Computed values

formula; space group; system; functional; result
NbPdBe7; R-3m, #166; neutral V_Nb center, Nb-rich; r²SCAN+rVV10; defect formation energy 2.59 eV
ordered Ba2Sn0.5Ge0.5; P2_1/m, #11; -; r²SCAN; heat of formation -0.70 eV atom⁻¹